DFT results

Formula, Space group, Theory, Remark, Magnetic moment [μB/atom]
TbAu2Cd, Fm-3m, r2SCAN meta-GGA, 4f moments left out, 0.00
KEuGeS₄, No. 4, DFT (PBE), -, 0.86
inverse trirutile Cr2WO6, P42/mnm, r2SCAN meta-GGA, -, 0.00
Mg(OH)Cl, P21/m, vdW-DF3-opt2, -, 0.00
Ta₂WBC, No. 63, r2SCAN meta-GGA, -, 0.00
Cs₂LiNbS₄, No. 70, r2SCAN+rVV10, -, 0.00
BaMnSi₂O₆, No. 15, r2SCAN+U, -, 0.00
CuS, No. 12, DFT (PBE), -, 0.00
ordered W₀.₅Mo₀.₅O₂, No. 2, r2SCAN meta-GGA, -, 0.00
Sr₂GaTaO₆, No. 87, r2SCAN meta-GGA, -, 0.00
LiOH·2H2O, Pm, r2SCAN+rVV10, -, 0.00
NaEuTiO₄, No. 63, r2SCAN meta-GGA, -, 0.86
TiMnPt, Pnma, r2SCAN meta-GGA, -, 1.05
HfSnO₄, No. 13, r2SCAN meta-GGA, -, 0.00
AlCl₂F, No. 71, optB86b-vdW, -, 0.00
LuHfSbO₆, No. 149, HSE06 hybrid DFT, -, 0.00